{"formula": "anti-NiAs-type niobium nitride", "case": "(10-10) face, 5.1 Å thin film", "xc": "PBEsol", "work function [eV]": 3.60, "experimental value": "NbN (phase not stated): work function = 3.92 eV"}
{"formula": "Cu2InAlO4", "sg": "P-3m1", "case": "neutral Al-on-Cu antisite, 32-atom cell", "xc": "PBEsol", "mean outward shift of the defect site's first shell of neighbours [Å]": -0.077, "largest shift of a host atom [Å]": 0.175}
{"formula": "tetragonal ordered Ta0.5Nb0.5Ru", "sg": "P4/mmm, no. 123", "case": "(110) face, 4.3 Å thin film", "xc": "PBEsol", "mean distance to the nearest neighbour [Å]": 2.600, "distance between the film's outermost nuclei [Å]": 2.130, "shortest distance between two atoms [Å]": 2.590}
{"formula": "monoclinic ordered Sn0.75Si0.25O2", "sg": "C2, no. 5", "xc": "PBEsol", "remark": "doubtful: it includes the strain energy of another functional's geometry", "energy of formation [eV/atom]": -1.70}
{"formula": "monoclinic ordered Zr0.5Hf0.5Si", "sg": "P2_1/m, no. 11", "xc": "LDA", "density of states within about 0.4 eV of the Fermi level [states/eV per atom]": 0.292}
{"formula": "Cu3Al", "sg": "Pmmn", "xc": "r2SCAN", "density of states within about 0.2 eV of the Fermi level [states/eV per atom]": 0.306}
{"formula": "hexagonal CrMoN2", "sg": "P6_3/mmc, no. 194", "xc": "PBEsol", "density of states within about 0.4 eV of the Fermi level [states/eV per atom]": 0.599}
{"formula": "monoclinic ordered Hf0.5Ti0.5S2", "sg": "Pc, no. 7", "case": "chlorine on the sulfur site (Cl_S) (site 4 of 4), 1 in every 16 substituted", "xc": "MACE-MPA-0 (machine-learned potential)", "substitution energy [eV]": -0.81}
{"formula": "tetragonal Sr6GaBiO2", "sg": "P4/mmm, no. 123", "xc": "r2SCAN", "energy of formation [eV/atom]": -1.59}
{"formula": "tetragonal ordered HgS0.8Se0.2", "sg": "I-4m2, no. 119", "xc": "PBEsol", "theoretical band gap [eV]": 0.00}
{"formula": "TiSi2", "case": "(001) film, about 11 Å thick, with V for the outermost Ti", "xc": "PBE", "work function [eV]": 3.89}
{"formula": "tetragonal AgCu2AuSn2", "sg": "I4mm, no. 107", "xc": "PBE", "theoretical band gap [eV]": 0.00}